Computed values

Formula & Space group & Case & Method & Result \\
\hline
La2O2Te & I4/mmm & - & HSE06 hybrid DFT & theoretical smallest direct band-gap energy E$_{g}$,dir 3.06 eV; theoretical fundamental gap including spin–orbit effects 2.58 eV; density ρ 6.52 g/cc; energy relative to competing phases -206 meV atom⁻¹ \\
Fe6CoAl & P4/mmm & (111) surface & r2SCAN meta-GGA & work function Φ 4.20 eV \\
Cd$_{2}$ZnTe$_{3}$ & Cc, monoclinic & - & rev-vdW-DF2 & net magnetic moment μ 0.00 μ_B/atom \\
TbRuCu & Imma, orthorhombic & - & r2SCAN meta-GGA & density ρ 10.59 g/cc; energy relative to competing phases -14 meV atom⁻¹; DOS(E$_{F}$) 0.56 per eV per atom \\